Relaxed structures from a DFT study of HI adsorbed on Ru(0001) precovered with 3.1 Me-amd per nm²

They can include metastable forms and reference structures, such as a clean host or a free molecule. Learned potentials proposed many of the starting structures, and made any amorphous part.

A slab (C20H46IN10Ru100), relaxed in rev-vdW-DF2 with the first 50 atoms held:
177
Lattice="13.5531 0 0 -6.7765 11.7373 0 0 0 25" pbc="T T F"
Ru 0 1.565 6
Ru 2.711 1.565 6
Ru 5.421 1.565 6
Ru 8.132 1.565 6
Ru 10.842 1.565 6
Ru -1.355 3.912 6
Ru 1.355 3.912 6
Ru 4.066 3.912 6
Ru 6.777 3.912 6
Ru 9.487 3.912 6
Ru -2.711 6.26 6
Ru 0 6.26 6
Ru 2.711 6.26 6
Ru 5.421 6.26 6
Ru 8.132 6.26 6
Ru -4.066 8.607 6
Ru -1.355 8.607 6
Ru 1.355 8.607 6
Ru 4.066 8.607 6
Ru 6.776 8.607 6
Ru -5.421 10.955 6
Ru -2.711 10.955 6
Ru 0 10.955 6
Ru 2.711 10.955 6
Ru 5.421 10.955 6
Ru 1.355 0.782 8.138
Ru 4.066 0.782 8.138
Ru 6.777 0.782 8.138
Ru 9.487 0.782 8.138
Ru 12.198 0.782 8.138
Ru 0 3.13 8.138
Ru 2.711 3.13 8.138
Ru 5.421 3.13 8.138
Ru 8.132 3.13 8.138
Ru 10.843 3.13 8.138
Ru -1.355 5.477 8.138
Ru 1.355 5.477 8.138
Ru 4.066 5.477 8.138
Ru 6.777 5.477 8.138
Ru 9.487 5.477 8.138
Ru -2.711 7.825 8.138
Ru 0 7.825 8.138
Ru 2.711 7.825 8.138
Ru 5.421 7.825 8.138
Ru 8.132 7.825 8.138
Ru -4.066 10.172 8.138
Ru -1.355 10.172 8.138
Ru 1.355 10.172 8.138
Ru 4.066 10.172 8.138
Ru 6.777 10.172 8.138
Ru 0 1.556 10.262
Ru 2.714 1.574 10.292
Ru 5.419 1.566 10.282
Ru 8.131 1.564 10.264
Ru 10.84 1.56 10.268
Ru -1.362 3.903 10.264
Ru 1.35 3.912 10.274
Ru 4.067 3.896 10.274
Ru 6.771 3.917 10.276
Ru 9.488 3.912 10.267
Ru -2.728 6.273 10.267
Ru 0.012 6.26 10.271
Ru 2.697 6.262 10.269
Ru 5.428 6.264 10.268
Ru 8.133 6.266 10.274
Ru -4.069 8.604 10.298
Ru -1.363 8.605 10.276
Ru 1.348 8.6 10.265
Ru 4.068 8.608 10.274
Ru 6.777 8.606 10.279
Ru 5.413 10.949 10.279
Ru -5.422 10.954 10.274
Ru -2.712 10.964 10.287
Ru 0 10.955 10.267
Ru 2.716 10.953 10.283
Ru 1.35 0.783 12.307
Ru 6.805 0.776 12.302
Ru 12.21 0.794 12.301
Ru 10.811 3.14 12.306
Ru 8.155 3.151 12.306
Ru -1.385 5.44 12.287
Ru 9.475 5.448 12.319
Ru 4.104 5.511 12.296
Ru 6.784 5.481 12.317
Ru 2.691 7.799 12.31
Ru 5.396 7.792 12.318
Ru 1.349 10.142 12.3
Ru -4.058 10.198 12.317
Ru 4.066 0.819 12.415
Ru 9.489 0.771 12.412
Ru -0.029 3.108 12.387
Ru 5.441 3.122 12.4
Ru 2.642 3.168 12.368
Ru 1.383 5.452 12.377
Ru -2.659 7.832 12.387
Ru -0.017 7.807 12.367
Ru 8.119 7.832 12.418
Ru -1.327 10.171 12.386
Ru 4.026 10.161 12.395
Ru 6.795 10.169 12.388
N 2.02 4.395 14.247
N -1.384 7.703 14.228
H 3.974 5.253 14.348
H -1.788 5.604 14.288
N 9.585 0.586 14.513
N 4.014 1.115 14.506
N 5.483 2.916 14.492
N 0.01 3.262 14.476
N 8.022 8.04 14.51
N -1.027 9.986 14.461
N 6.972 10.113 14.468
N 3.696 10.173 14.471
H 12.461 0.006 14.592
H 6.348 0.251 14.595
H 7.163 4.15 14.625
H 4.726 8.352 14.625
H -4.014 11.182 14.632
H 11.773 2.21 14.654
H 9.108 2.612 14.694
H 8.779 6.099 14.713
C -1.373 6.42 14.935
C 1.007 3.907 15.042
C 3.081 5.074 14.992
C -1.014 8.781 14.995
C 7.618 9.152 15.139
C 3.167 11.203 15.149
C 4.69 2.066 15.16
C 4.072 8.994 15.24
C -0.375 11.066 15.194
C 6.483 11.276 15.191
C 3.201 0.204 15.3
H 0.489 0.304 15.337
C 9.108 1.705 15.32
C -1.106 2.8 15.293
C 6.319 3.83 15.259
H -0.364 6.13 15.262
C 8.618 6.995 15.334
H 2.759 6.061 15.367
H 0.688 10.838 15.365
H 5.776 4.754 15.544
H 3.188 8.382 15.516
H 8.072 1.549 15.676
H -1.693 3.645 15.699
H -3.952 7.298 15.74
H 2.366 0.726 15.802
H 3.456 4.465 15.83
H -2.061 6.416 15.803
H -0.78 2.159 16.132
H -2.991 11.407 16.072
H 9.754 1.905 16.195
H 6.736 3.376 16.174
H 7.968 6.708 16.183
H 4.624 9.246 16.162
H 6.047 11.018 16.173
H -0.86 11.271 16.166
H 0.48 8.019 16.332
C -0.496 8.536 16.391
C 1.056 4.131 16.535
H 5.325 6.501 16.649
C 7.937 9.321 16.611
C 2.978 11.08 16.649
C 4.587 2.157 16.671
H 1.366 5.158 16.776
H -4.589 8.986 16.815
H -0.351 9.465 16.948
H 2.658 10.065 16.921
H -5.694 10.365 16.929
H 9.004 0.044 17.026
H 3.593 1.854 17.021
H 4.78 3.172 17.035
H 1.792 3.46 17.009
H 0.085 3.95 17.004
H -1.171 7.89 16.969
H 5.318 1.489 17.16
H 7.268 8.72 17.25
H 3.921 11.277 17.189
I 4.897 6.607 18.226

A slab (C20H46IN10Ru100), relaxed in rev-vdW-DF2 with the first 50 atoms held:
177
Lattice="13.5531 0 0 -6.7765 11.7373 0 0 0 25" pbc="T T F"
Ru 0 1.565 6
Ru 2.711 1.565 6
Ru 5.421 1.565 6
Ru 8.132 1.565 6
Ru 10.842 1.565 6
Ru -1.355 3.912 6
Ru 1.355 3.912 6
Ru 4.066 3.912 6
Ru 6.777 3.912 6
Ru 9.487 3.912 6
Ru -2.711 6.26 6
Ru 0 6.26 6
Ru 2.711 6.26 6
Ru 5.421 6.26 6
Ru 8.132 6.26 6
Ru -4.066 8.607 6
Ru -1.355 8.607 6
Ru 1.355 8.607 6
Ru 4.066 8.607 6
Ru 6.776 8.607 6
Ru -5.421 10.955 6
Ru -2.711 10.955 6
Ru 0 10.955 6
Ru 2.711 10.955 6
Ru 5.421 10.955 6
Ru 1.355 0.782 8.138
Ru 4.066 0.782 8.138
Ru 6.777 0.782 8.138
Ru 9.487 0.782 8.138
Ru 12.198 0.782 8.138
Ru 0 3.13 8.138
Ru 2.711 3.13 8.138
Ru 5.421 3.13 8.138
Ru 8.132 3.13 8.138
Ru 10.843 3.13 8.138
Ru -1.355 5.477 8.138
Ru 1.355 5.477 8.138
Ru 4.066 5.477 8.138
Ru 6.777 5.477 8.138
Ru 9.487 5.477 8.138
Ru -2.711 7.825 8.138
Ru 0 7.825 8.138
Ru 2.711 7.825 8.138
Ru 5.421 7.825 8.138
Ru 8.132 7.825 8.138
Ru -4.066 10.172 8.138
Ru -1.355 10.172 8.138
Ru 1.355 10.172 8.138
Ru 4.066 10.172 8.138
Ru 6.777 10.172 8.138
Ru 0 1.556 10.261
Ru 2.715 1.575 10.292
Ru 5.42 1.567 10.284
Ru 8.132 1.563 10.266
Ru 10.839 1.56 10.27
Ru -1.362 3.903 10.265
Ru 1.35 3.912 10.274
Ru 4.068 3.896 10.275
Ru 6.772 3.916 10.278
Ru 9.487 3.912 10.269
Ru -2.728 6.273 10.268
Ru 0.011 6.259 10.271
Ru 2.697 6.261 10.269
Ru 5.429 6.262 10.268
Ru 8.134 6.266 10.275
Ru -4.069 8.604 10.297
Ru -1.363 8.605 10.276
Ru 1.348 8.599 10.264
Ru 4.067 8.606 10.272
Ru 6.777 8.606 10.278
Ru 5.412 10.949 10.277
Ru -5.421 10.955 10.272
Ru -2.712 10.965 10.286
Ru 0 10.956 10.266
Ru 2.716 10.952 10.282
Ru 1.351 0.784 12.305
Ru 6.805 0.776 12.303
Ru 12.208 0.794 12.3
Ru 8.156 3.149 12.311
Ru 10.808 3.14 12.31
Ru -1.386 5.439 12.288
Ru 9.475 5.447 12.323
Ru 4.104 5.51 12.295
Ru 6.785 5.479 12.318
Ru 2.689 7.799 12.308
Ru 5.397 7.792 12.315
Ru 1.347 10.141 12.298
Ru -4.057 10.197 12.315
Ru 4.064 0.818 12.414
Ru 9.49 0.761 12.414
Ru -0.027 3.107 12.386
Ru 5.44 3.123 12.406
Ru 2.643 3.17 12.368
Ru 1.383 5.452 12.378
Ru -2.66 7.833 12.386
Ru -0.019 7.808 12.368
Ru 8.116 7.84 12.415
Ru -1.327 10.171 12.384
Ru 4.029 10.152 12.391
Ru 6.793 10.175 12.381
N 2.023 4.404 14.25
N -1.388 7.708 14.225
H -1.794 5.609 14.29
H 3.978 5.263 14.352
N 9.579 0.532 14.512
N 4.002 1.111 14.504
N 5.462 2.924 14.501
N 0.018 3.261 14.473
N 8.004 8.07 14.501
N -1.034 9.991 14.458
N 3.719 10.132 14.469
N 6.953 10.141 14.459
H 12.448 0.041 14.563
H 6.342 0.255 14.592
H 7.092 4.223 14.634
H 4.77 8.319 14.613
H -4.022 11.174 14.626
H 11.775 2.216 14.655
H 9.101 2.554 14.711
H 8.749 6.13 14.7
C -1.388 6.428 14.938
C 1.008 3.916 15.041
C 3.084 5.085 14.995
C -1.029 8.787 14.995
C 7.579 9.172 15.134
C 3.172 11.15 15.146
C 4.674 2.065 15.162
C 4.103 8.947 15.229
C -0.387 11.071 15.194
C 6.459 11.305 15.174
C 3.189 0.198 15.295
H 0.467 0.327 15.334
C 9.104 1.641 15.33
C -1.098 2.803 15.291
C 6.294 3.832 15.287
H -0.383 6.138 15.28
C 8.558 7.014 15.332
H 2.762 6.074 15.365
H 0.675 10.841 15.371
H 3.224 8.323 15.487
H 8.069 1.486 15.69
H -1.674 3.652 15.7
H 5.733 4.708 15.668
H 2.349 0.718 15.793
H 3.459 4.478 15.834
H -2.085 6.433 15.797
H -4.033 7.305 15.795
H -0.775 2.164 16.133
H 6.777 3.332 16.145
H 7.863 6.711 16.138
H 6.002 11.051 16.148
H -3.006 11.403 16.071
H 9.753 1.826 16.204
H 4.646 9.194 16.158
H -0.877 11.278 16.162
H 9.556 4.459 16.296
H 0.437 8.021 16.36
C -0.535 8.545 16.4
C 1.044 4.147 16.533
C 7.835 9.309 16.621
C 2.974 11.019 16.645
C 4.572 2.146 16.673
H 1.369 5.169 16.771
H -4.71 8.951 16.872
H 2.661 10 16.907
H 3.575 1.85 17.022
H 4.778 3.156 17.043
H 1.759 3.462 17.02
H 0.063 3.989 16.992
H -1.224 7.906 16.97
H -0.393 9.476 16.956
H -5.797 10.348 16.956
H 2.214 11.712 17.021
H 5.297 1.468 17.157
H 7.124 8.704 17.211
H 3.91 11.224 17.193
I 9.665 4.534 17.93

A slab (C20H46IN10Ru100), relaxed in rev-vdW-DF2 with the first 50 atoms held:
177
Lattice="13.5531 0 0 -6.7765 11.7373 0 0 0 25" pbc="T T F"
Ru 0 1.565 6
Ru 2.711 1.565 6
Ru 5.421 1.565 6
Ru 8.132 1.565 6
Ru 10.842 1.565 6
Ru -1.355 3.912 6
Ru 1.355 3.912 6
Ru 4.066 3.912 6
Ru 6.777 3.912 6
Ru 9.487 3.912 6
Ru -2.711 6.26 6
Ru 0 6.26 6
Ru 2.711 6.26 6
Ru 5.421 6.26 6
Ru 8.132 6.26 6
Ru -4.066 8.607 6
Ru -1.355 8.607 6
Ru 1.355 8.607 6
Ru 4.066 8.607 6
Ru 6.776 8.607 6
Ru -5.421 10.955 6
Ru -2.711 10.955 6
Ru 0 10.955 6
Ru 2.711 10.955 6
Ru 5.421 10.955 6
Ru 1.355 0.782 8.138
Ru 4.066 0.782 8.138
Ru 6.777 0.782 8.138
Ru 9.487 0.782 8.138
Ru 12.198 0.782 8.138
Ru 0 3.13 8.138
Ru 2.711 3.13 8.138
Ru 5.421 3.13 8.138
Ru 8.132 3.13 8.138
Ru 10.843 3.13 8.138
Ru -1.355 5.477 8.138
Ru 1.355 5.477 8.138
Ru 4.066 5.477 8.138
Ru 6.777 5.477 8.138
Ru 9.487 5.477 8.138
Ru -2.711 7.825 8.138
Ru 0 7.825 8.138
Ru 2.711 7.825 8.138
Ru 5.421 7.825 8.138
Ru 8.132 7.825 8.138
Ru -4.066 10.172 8.138
Ru -1.355 10.172 8.138
Ru 1.355 10.172 8.138
Ru 4.066 10.172 8.138
Ru 6.777 10.172 8.138
Ru 0.01 1.568 10.27
Ru 2.71 1.569 10.275
Ru 5.428 1.563 10.272
Ru 8.127 1.575 10.279
Ru 10.849 1.57 10.254
Ru -1.349 3.91 10.273
Ru 1.36 3.905 10.282
Ru 4.066 3.901 10.28
Ru 6.778 3.91 10.277
Ru 9.483 3.916 10.274
Ru 0.003 6.244 10.252
Ru -2.711 6.264 10.271
Ru 2.69 6.259 10.256
Ru 5.432 6.271 10.274
Ru 8.135 6.266 10.265
Ru -4.073 8.603 10.306
Ru -1.372 8.604 10.28
Ru 1.364 8.608 10.271
Ru 4.069 8.611 10.274
Ru 6.772 8.603 10.299
Ru -5.409 10.949 10.284
Ru -2.713 10.949 10.283
Ru -0.001 10.961 10.286
Ru 2.706 10.962 10.254
Ru 5.425 10.956 10.265
Ru 1.38 0.773 12.309
Ru 4.067 0.791 12.307
Ru 9.509 0.791 12.295
Ru 12.177 0.802 12.299
Ru 5.41 3.146 12.319
Ru 10.86 3.136 12.302
Ru -1.354 5.461 12.309
Ru 1.339 5.494 12.308
Ru 4.077 5.45 12.285
Ru 6.782 5.451 12.311
Ru 9.49 5.466 12.304
Ru 0.016 7.794 12.327
Ru -1.327 10.193 12.329
Ru 1.342 10.182 12.317
Ru 6.786 0.818 12.428
Ru 0.019 3.122 12.412
Ru 2.712 3.126 12.413
Ru 8.149 3.139 12.405
Ru -2.736 7.797 12.398
Ru 2.743 7.804 12.353
Ru 5.35 7.836 12.386
Ru 8.053 7.828 12.41
Ru -4.014 10.166 12.431
Ru 4.02 10.209 12.375
Ru 6.78 10.193 12.36
N 3.96 7.8 14.239
H 4.27 5.691 14.312
N 7.413 7.945 14.445
N 6.78 10.171 14.429
H 12.337 0.127 14.503
N 6.821 1.131 14.517
N 8.302 2.915 14.487
N 0.222 3.143 14.5
N 2.548 3.213 14.506
H -2.002 5.896 14.528
N -2.841 7.814 14.483
N -3.645 9.998 14.531
N 3.707 10.1 14.457
H 10.077 0.416 14.606
H 11.731 2.767 14.638
H 9.598 4.545 14.596
H 7.393 5.854 14.574
H 2.679 0.3 14.693
H 4.619 2.941 14.659
I 0.298 8.97 14.672
H -1.556 11.558 14.665
C 3.941 6.532 14.971
C 3.731 8.91 15.028
H 0.424 0.412 15.087
C 7.087 9.071 15.108
C 6.389 11.403 15.082
C 7.588 2.012 15.164
C 1.379 3.252 15.161
C -2.302 6.689 15.239
C 7.535 6.73 15.236
C -3.193 8.908 15.166
C 3.227 11.243 15.232
C 5.891 0.373 15.335
C -0.998 3.09 15.296
C 3.759 3.158 15.316
C 9.129 3.816 15.275
H 2.938 6.284 15.36
C -3.94 11.168 15.356
H 2.17 11.116 15.52
H -1.268 4.075 15.718
H 8.538 6.63 15.685
H 9.944 3.289 15.801
H 3.977 4.107 15.839
H 4.677 6.509 15.795
H -1.408 6.952 15.833
H -3.047 6.237 15.921
H 5.288 1.03 15.982
H 8.542 4.371 16.029
H 6.782 6.654 16.039
H -4.849 11.034 15.958
H -3.124 11.42 16.048
H -0.385 11.362 15.977
H -0.931 2.362 16.127
H 3.705 2.359 16.077
H 6.016 11.265 16.111
H 3.825 11.428 16.142
H 0.57 7.748 16.228
C 3.432 8.72 16.489
H 2.439 8.239 16.612
C 7.065 9.051 16.624
C 7.647 2.01 16.678
C 1.357 3.423 16.666
C -3.016 8.897 16.671
H -1.944 8.988 16.922
H 8.675 2.171 17.028
H 2.27 3.901 17.032
H 0.509 4.047 16.974
H 4.157 8.054 16.973
H 7.854 8.4 17.017
H 6.106 8.671 17.008
H 3.416 9.668 17.036
H 7.213 10.048 17.05
H 7.291 1.07 17.107
H 7.033 2.827 17.098
H -3.355 7.943 17.098
H 1.258 2.451 17.18
H -3.556 9.703 17.173

A slab (C20H46IN10Ru100), relaxed in rev-vdW-DF2 with the first 50 atoms held:
177
Lattice="13.5531 0 0 -6.7765 11.7373 0 0 0 25" pbc="T T F"
Ru 0 1.565 6
Ru 2.711 1.565 6
Ru 5.421 1.565 6
Ru 8.132 1.565 6
Ru 10.842 1.565 6
Ru -1.355 3.912 6
Ru 1.355 3.912 6
Ru 4.066 3.912 6
Ru 6.777 3.912 6
Ru 9.487 3.912 6
Ru -2.711 6.26 6
Ru 0 6.26 6
Ru 2.711 6.26 6
Ru 5.421 6.26 6
Ru 8.132 6.26 6
Ru -4.066 8.607 6
Ru -1.355 8.607 6
Ru 1.355 8.607 6
Ru 4.066 8.607 6
Ru 6.776 8.607 6
Ru -5.421 10.955 6
Ru -2.711 10.955 6
Ru 0 10.955 6
Ru 2.711 10.955 6
Ru 5.421 10.955 6
Ru 1.355 0.782 8.138
Ru 4.066 0.782 8.138
Ru 6.777 0.782 8.138
Ru 9.487 0.782 8.138
Ru 12.198 0.782 8.138
Ru 0 3.13 8.138
Ru 2.711 3.13 8.138
Ru 5.421 3.13 8.138
Ru 8.132 3.13 8.138
Ru 10.843 3.13 8.138
Ru -1.355 5.477 8.138
Ru 1.355 5.477 8.138
Ru 4.066 5.477 8.138
Ru 6.777 5.477 8.138
Ru 9.487 5.477 8.138
Ru -2.711 7.825 8.138
Ru 0 7.825 8.138
Ru 2.711 7.825 8.138
Ru 5.421 7.825 8.138
Ru 8.132 7.825 8.138
Ru -4.066 10.172 8.138
Ru -1.355 10.172 8.138
Ru 1.355 10.172 8.138
Ru 4.066 10.172 8.138
Ru 6.777 10.172 8.138
Ru 0.002 1.566 10.294
Ru 2.725 1.568 10.284
Ru 5.425 1.564 10.271
Ru 8.127 1.556 10.28
Ru 10.847 1.568 10.289
Ru -1.36 3.916 10.288
Ru 1.356 3.909 10.266
Ru 4.057 3.913 10.271
Ru 6.777 3.917 10.258
Ru 9.486 3.903 10.258
Ru -2.711 6.261 10.264
Ru -0.007 6.255 10.259
Ru 2.712 6.269 10.265
Ru 5.422 6.266 10.264
Ru 8.124 6.276 10.265
Ru -4.061 8.599 10.294
Ru -1.363 8.605 10.269
Ru 1.357 8.618 10.276
Ru 4.068 8.599 10.264
Ru 6.779 8.61 10.296
Ru -5.42 10.947 10.272
Ru -2.727 10.96 10.267
Ru 0.023 10.953 10.276
Ru 2.702 10.962 10.286
Ru 5.432 10.966 10.267
Ru 8.122 3.129 12.293
Ru 10.841 3.133 12.32
Ru 2.713 3.165 12.332
Ru 1.381 5.509 12.332
Ru 4.056 5.489 12.305
Ru 6.752 5.465 12.289
Ru 9.452 5.467 12.346
Ru 0.038 7.835 12.291
Ru 2.703 7.808 12.305
Ru -1.366 10.139 12.289
Ru 4.064 10.148 12.28
Ru -4.03 10.175 12.314
Ru 1.4 0.768 12.387
Ru 4.123 0.773 12.357
Ru 6.725 0.799 12.355
Ru 9.477 0.808 12.392
Ru 12.224 0.759 12.381
Ru -0.015 3.142 12.361
Ru 5.422 3.143 12.384
Ru -1.402 5.517 12.362
Ru -2.686 7.769 12.378
Ru 5.43 7.797 12.418
Ru 8.106 7.865 12.395
Ru 1.405 10.187 12.441
Ru 6.737 10.226 12.36
N 5.509 0.66 14.239
N -2.049 6.605 14.241
N 6.064 11.322 14.222
H -0.334 7.824 14.344
H 4.22 10.21 14.288
H -1.016 10.267 14.27
N 9.505 5.467 14.421
N 1.336 0.618 14.487
N 9.321 0.828 14.482
H 10.208 2.731 14.545
N 5.408 2.957 14.471
N 5.657 7.627 14.519
N 7.897 8.245 14.465
H -3.862 9.332 14.483
N 1.698 10.395 14.544
I 1.053 4.075 14.686
H 5.316 5.014 14.685
H 3.672 6.985 14.697
H 3.119 1.633 14.776
H 7.475 5.554 14.793
H 1.639 8.322 14.783
H 8.142 3.92 14.863
C -1.284 11.117 14.947
C 0.261 0.111 15.041
C 5.457 1.773 15.042
C -2.973 5.926 15.014
C -1.009 7.265 15.024
C 4.978 10.682 14.956
C 8.35 4.971 15.132
C 9.89 1.933 15.242
C 6.8 7.912 15.157
C -4.559 8.858 15.204
C 2.06 11.527 15.169
C 5.192 4.122 15.312
C 4.492 7.33 15.346
C 2.396 1.069 15.373
C 1.533 9.225 15.402
H -2.268 10.889 15.387
H -0.374 6.57 15.599
H 5.348 9.86 15.583
H 4.425 11.399 15.573
H 4.162 4.135 15.716
H -1.437 8.026 15.705
H -0.509 11.061 15.725
H 2.905 0.205 15.838
H 10.791 1.633 15.812
H -3.954 8.124 15.769
H 4.141 8.228 15.885
H 0.543 9.186 15.894
H -4.909 9.64 15.9
H 9.176 2.389 15.951
H 4.675 6.549 16.102
H 2.029 1.724 16.181
H 5.903 4.182 16.156
H 8.419 5.064 16.229
H 2.298 9.179 16.195
H -0.061 3.738 16.359
C 0.104 0.162 16.543
C 5.401 1.68 16.549
H -1.706 5.124 16.536
C -2.663 5.675 16.466
C 6.846 7.829 16.67
C 1.961 11.623 16.68
H -0.045 1.215 16.849
H 5.324 0.656 16.92
H 4.539 2.247 16.933
H 6.038 11.314 16.919
H 8.435 0.896 16.984
H 6.301 2.137 16.994
H 10.127 5.057 16.95
H -2.55 6.605 17.044
H 6.439 6.863 17.006
H -5.763 11.543 17.047
H 7.866 7.912 17.057
H 1.236 10.914 17.093
H 6.233 8.61 17.151
H 2.931 11.423 17.169
